Simulation summary

Sc₃Zn₂Ga in P4/mmm, (110)-oriented surface, thickness t = 9.3 Å by SevenNet-l3i5 (machine-learned potential) => specific surface energy 0.86 J/m^2
Pb₂SnS₃ in Immm, (100)-oriented surface, thickness t = 8.3 Å by PET-OMAD-S (machine-learned potential) => specific surface energy 0.31 J/m^2
Pd₆Cu₂Ge in C2/m, (100)-oriented surface, thickness t = 8.0 Å by HISS (remark: doubtful: it includes the strain energy of another functional's geometry) => specific surface energy 1.42 J/m^2
Mn₂FeCo in I4̄m2, (100)-oriented surface, thickness t = 5.2 Å by SevenNet-0 (machine-learned potential) => specific surface energy 2.00 J/m^2
CaZn₂AlSi in I4̄m2, (100)-oriented surface, thickness t = 4.0 Å by PET-OMAD-S (machine-learned potential) => specific surface energy 0.93 J/m^2
Mg₂GeO₄ (magnesium orthogermanate) in Fddd, (001)-oriented surface, thickness t = 5.4 Å by rigid-ion Morse (force field) => specific surface energy 1.15 J/m^2
Ta₄Rh₅In in P4/mmm, (101)-oriented surface, thickness t = 8.5 Å by r2SCAN+SOC (remark: doubtful: it includes the strain energy of another functional's geometry) => specific surface energy 2.57 J/m^2
LaNi4Si2 in I4/mcm, (101) surface, 12.8 Å film by LDA (remark: doubtful: it includes the strain energy of another functional's geometry) => specific surface energy 1.91 J/m^2
Hf₄NbN₄ in I4/m, (001)-oriented surface, thickness t = 6.8 Å by PBEsol => specific surface energy 1.86 J/m^2
Ru₃CuAl₈ in Immm, (010)-oriented surface, thickness t = 12.5 Å by MACE-MPA-0 (machine-learned potential) => specific surface energy 1.46 J/m^2
Au₄In₃Sb₃ in P3m1, (112̄0)-oriented surface, thickness t = 4.6 Å by PBEsol => specific surface energy 0.59 J/m^2
CaY₂O₂ in I4/mmm, (100)-oriented surface, thickness t = 9.7 Å by r2SCAN+D3(BJ) => specific surface energy 0.91 J/m^2
La₂NiGaSi₂ in Imm2, (100)-oriented surface, thickness t = 4.1 Å by MACE-MPA-0 (machine-learned potential) => specific surface energy 1.02 J/m^2
PbTe₂ in Pnnm, (001)-oriented surface, thickness t = 9.5 Å by PBEsol => specific surface energy 0.19 J/m^2
Rb2MnHgCl6 in Fm-3m, (100) surface, 14.4 Å film by LDA (remark: not the ground state; doubtful: it includes the strain energy of another functional's geometry) => specific surface energy 0.38 J/m^2
MgLaNO in Pca2₁, (100)-oriented surface, thickness t = 8.5 Å by r2SCAN => specific surface energy 0.85 J/m^2
HfO₂ (hafnium oxide) in Pbcn, (010)-oriented surface, thickness t = 11.4 Å by HSEsol+SOC (remark: doubtful: it includes the strain energy of another functional's geometry) => specific surface energy 1.55 J/m^2
YAu₃ in Pmmn, (001)-oriented surface, thickness t = 10.2 Å by HSE06 (remark: doubtful: it includes the strain energy of another functional's geometry) => specific surface energy 1.26 J/m^2
Sc₂S₂Se in Immm, (100)-oriented surface, thickness t = 14.9 Å by rev-vdW-DF2 (remark: doubtful: it includes the strain energy of another functional's geometry) => specific surface energy 1.09 J/m^2
MgHfCuZn in F4̄3m, (110)-oriented surface, thickness t = 4.5 Å by r2SCAN => specific surface energy 1.37 J/m^2
Hf₄NiSn in P4/mcc, (101)-oriented surface, thickness t = 4.2 Å by r2SCAN => specific surface energy 1.70 J/m^2
Pd2Au2Ag3 in C2/m, (110) surface, 7.3 Å film by SCAN+rVV10 (remark: doubtful: it includes the strain energy of another functional's geometry) => specific surface energy 1.67 J/m^2
D4 silver antimony telluride, (110)-oriented surface, thickness t = 6.0 Å by r2SCAN => specific surface energy 0.19 J/m^2
MgScZrIr in F-43m, (110) surface, 9.4 Å film by SCAN+rVV10 (remark: doubtful: it includes the strain energy of another functional's geometry) => specific surface energy 1.44 J/m^2
Cd₂Hg₂ZnTe₅ in I4̄m2, (100)-oriented surface, thickness t = 6.8 Å by HSE06 => specific surface energy 0.22 J/m^2
HfCuSiAs in P4/nmm, (100)-oriented surface, thickness t = 7.2 Å by rMS-RPBEl (remark: doubtful: it includes the strain energy of another functional's geometry) => specific surface energy 1.63 J/m^2
BaPdO₃ in P6₃mc, (101̄0)-oriented surface, thickness t = 9.8 Å by r2SCAN => specific surface energy 0.55 J/m^2
AgCuIn2Bi2 in F222, (110) surface, 4.8 Å film by LDA (remark: doubtful: it includes the strain energy of another functional's geometry) => specific surface energy 0.51 J/m^2
Co₈Al in I4/mmm, (110)-oriented surface, thickness t = 10.5 Å by MEAM (force field) => specific surface energy 2.14 J/m^2
Ag4Zn5 in I4/mmm, (100) surface, 16.5 Å film by OFR2 (remark: doubtful: it includes the strain energy of another functional's geometry) => specific surface energy 1.12 J/m^2
ordered GaP₀.₅Sb₀.₅ in I4̄2d, (110)-oriented surface, thickness t = 12.3 Å by r2SCAN+D3(BJ) => specific surface energy 0.85 J/m^2
Rh₅Cu in P4/mmm, (110)-oriented surface, thickness t = 3.8 Å by LDA (remark: doubtful: it includes the strain energy of another functional's geometry) => specific surface energy 2.88 J/m^2